Computed values

crystal	case	method	remark	O 1s CEBE (zero at E<sub>F</sub>, scale calibrated to one measured line) [eV]
o-phase Hf<sub>0.5</sub>Zr<sub>0.5</sub>O<sub>2</sub> with W(001) top and bottom electrodes and 6.0 added O per nm²	O atom (bonded to 1 W at 2.00 Å and 2 Zr at 2.09 to 2.12 Å; 3.4 Å from the defect's centre; 2.1 Å into the orthorhombic Hf0.5Zr0.5O2 from the electrode's outer plane that the polarization points towards) at C on O's site (in the electrode's outer plane that the polarization points towards) in a stack	LAK ΔSCF on r²SCAN geometries	atoms' shifts narrowly missed their lab check; one small model of the interface; the stack has a lower, rebuilt form; atoms move off their sites; the oxide's binding energies are probably too high	530.70